First-principles data

compound; symmetry; theory; remark; result
InNSZn; P3m1; hybrid DFT (HSE06); or more; least vertical distance from the electrons' band to the next, near its edge, in HSE06 3 eV
zinc hexafluorostannate; Fm-3m; hybrid DFT (HSE06); or more; "least vertical distance from the electrons' band to the next, near its edge, in HSE06 3 eV; least vertical distance from the electrons' band to the next, near its edge, in HSE06, up to 5 eV 5.00 eV"